* SnXe7I8F56 [C2/m], (110) surface plane: r2SCAN+rVV10 (remark: perhaps lowered by a distortion) γ_surf 0.1 J/m²
* potassium thiotellurite [P-3], (01-11) surface plane: r2SCAN+rVV10 γ_surf 0.3 J/m²
* In6Cu6Ca [Immm], (110) surface plane: DFT-r2SCAN γ_surf 0.9 J/m²
* Zn2Ge2SbAs3 [C2], (310) surface plane: r2SCAN+rVV10 (remark: may be polar) γ_surf 0.9 J/m²
* Zn5Au5Ca2 [Pmmm], (001) surface plane, another cut: DFT-r2SCAN γ_surf 1.0 J/m²
* CuMg2IrO6 [P21/c], (110) surface: DFT-r2SCAN γ_surf 1.3 J/m²
* AlMg11Ca [C2/m], (041) surface plane: DFT-r2SCAN γ_surf 0.8 J/m²
* InAg4Mg3 [R-3m], (0001) surface plane: DFT-r2SCAN γ_surf 1.0 J/m²
* FeMnB [Fmmm], (113) surface plane: DFT-r2SCAN γ_surf 2.5 J/m²
* Pd13B2 [P-1], (012) surface plane: RPBE γ_surf 1.1 J/m²
* NbMg2N3 [Cc], (010) surface plane: DFT-r2SCAN γ_surf 2.5 J/m²
* Ir2BiO6 [P-31m], (0001) surface plane: r2SCAN+rVV10 γ_surf 0.8 J/m²